Simulation summary

r2SCAN+rVV10 run on NaAgMnTe₃ (space group P2₁/m) finished: field gradient Vzz (Na) = 0.21 ×10²¹ V/m², field gradient's asymmetry (Na) = 0.25, quadrupole coupling size (Na) = 0.522 MHz, highest NQR line (Na) = 0.264 MHz, field gradient Vzz (Ag) = -1.39 ×10²¹ V/m², field gradient's asymmetry (Ag) = 0.32